Simulation summary

Formula; Case; Method; Remark; C_Q (e²qQ/h) of ¹⁷O [MHz]; Asymmetry ηQ of the quadrupole coupling tensor
amorphous InGaZnO4; "O atom (bonded to 1 In, 1 Ga and 1 Zn; 3.38 Å from the defect) at interstitial H (charge -1; as a hydroxyl; nearest metals Ga at 2.5 Å, Ga at 2.5 Å, Zn at 2.6 Å, Zn at 3.0 Å and In at 3.3 Å)"; r2SCAN meta-GGA; "such values missed their lab check; a learned potential made the glass; it may ionize in a larger cell; metals trap two of the electrons, and in HSE06 such forms are almost never as stable as charge +1; includes a lasting rearrangement of the glass"; 5.19; 0.70